Calculated properties

MACE-MPA-0 (machine-learned potential) gives tetragonal Sc<sub>2</sub>InN<sub>3</sub> (No. 123) (+4.5% [001] uniaxial strain) a mean atomic volume of 12 A^3/atom.
PBE0@PBE predicts that a 2D form of HfPtS<sub>2</sub>Se<sub>2</sub> (in-plane ε<sub>xx</sub> = ε<sub>yy</sub> = +0.8%) has a calculated lowest direct bandgap of 2.445 eV.
PBEsol predicts that cubic Al<sub>4</sub>SbAs<sub>3</sub> (No. 215) (biaxially strained by -0.75% in the (001) plane) has a mean atomic volume of 24 A^3/atom.
LDA predicts that trigonal ZrSSe (No. 164) has a mean atomic volume of 22 A^3/atom.
GW (G0W0@PBE) gives monoclinic SnWO<sub>5</sub> (No. 6) (biaxially strained by +2.25% in the (010) plane) a calculated lowest direct bandgap of 3.034 eV.
PET-MAD-S 1.6 (machine-learned potential) predicts that cubic Al<sub>4</sub>P<sub>3</sub>N (No. 215) has a ΔH<sub>f</sub> of -0.8 eV/atom.
PBE+D3(BJ) gives hexagonal V<sub>2</sub>WMoS<sub>8</sub> (No. 187) (+2% [1-100] uniaxial strain, lateral dimensions fixed) an average nearest-neighbor distance of 2.375 Å, a d<sub>min</sub>(S–first shell) of 2.347 Å and a d<sub>max</sub> from S to its first coordination shell of 2.420 Å.
r2SCAN gives wurtzite GaAs (+0.75% [0001] uniaxial strain) a lowest zone-centre optic mode frequency (negative when imaginary) of 61.23 cm^-1.